DFT results

Hg2MgSTe2 (space group Imm2), (100) surface, 4.5 Å film by DFT-PBEsol → electron affinity χ 4.2 eV
InGa3As4 (indium gallium arsenide) (space group #8), (010) facet, 4.1 Å film by DFT-PBE → electron affinity χ 3.5 eV